Computed values

At the PBEsol on r²SCAN geometries level, dissolved Cu in MoP in P-6m2 (rich limits set by the pure elements or spontaneous vacancies, ignoring other compounds) (remark: the same calculation in r2SCAN missed its lab check) shows an equilibrium activation energy of diffusion by P vacancies, from its most stable site (Mo-rich) of 3.62 eV and an equilibrium activation energy of diffusion by P vacancies, from its most stable site (P-rich) of 6.86 eV.